Formula; System; Theory; Remark; Ti 2p3/2 binding energy (referenced to the Fermi level, calibrated to one measured line) [eV]
pristine TiN(100); "surface Ti atom (bonded to 5 N, and to Cl of the adsorbate; 0.1 Å below the adsorbate-free surface's top heavy atom; one of 5 alike) beside intact adsorbed Si2Cl6, 0.86 nm⁻² coverage"; r²SCAN ΔSCF on r²SCAN+rVV10 geometries; "its lab check passed, but had no case like this; partly dissociated, with a bond stretched by over 18%; its calibration, in a metal, may not carry over"; 454.96
clean C54 TiSi2(001) surface; "surface Ti atom (bonded to 7 Si, and to F of the adsorbate; level with the adsorbate-free surface's top heavy atom) beside intact adsorbed SiF4, 0.64 nm⁻² coverage"; RPBE ΔSCF on r²SCAN+rVV10 geometries; "its lab check passed, but had no case like this; the thin slab distorts; the surface is metastable, as it has a lower form; its calibration, in a metal, may not carry over; a bond of the surface opens"; 454.11